Calculated properties

## Y5CuGa4 (P4/mmm)
PET-OMAD-S (machine-learned potential) results
lowest optical-branch frequency at the BZ center (negative for an imaginary mode): 49.30 cm⁻¹

## CsLiTeCl6 (P312)
mBEEF results
formation enthalpy: -1.4 eV per atom

## CuGe2As3 (Cc), (010) face, film thickness 17.8 Å
DFT-r2SCAN results
nearest-neighbor distance averaged over all atoms: 2.367 Å
distance between the top and bottom atomic planes of the slab: 16.21 Å
minimum interatomic distance: 2.320 Å

## MgBeSe2 (Cm), (010) face, film thickness 5.8 Å
HISS results
ionisation energy: 6.9 eV

## Mo2V2Se7Te (Cm), neutral native vanadium interstitial, vs. pure elements, 24 atoms/cell
vdW-DF2 results
remark: doubtful: it includes the strain energy of another functional's geometry
defect formation enthalpy ΔH_f: 1.1 eV

## Mo9Pt2Ag (P2/m), W substitutional on Mo (site 2 of 4), 1 of 18 replaced
r²SCAN+rVV10+SOC results
electronic DOS in a window of about ±0.4 eV centered on the Fermi energy: 0.744 states/eV per atom

## MgHfPt2Sb2 (I-42d), (110) face, film thickness 6.7 Å
DFT-PBEsol results
specific surface energy: 1.4 J/m2

## In4Ga2Se5S (P3m1)
r²SCAN+D3(BJ) results
unit-cell parameter a: 3.904 Å
c-axis lattice parameter: 24.80 Å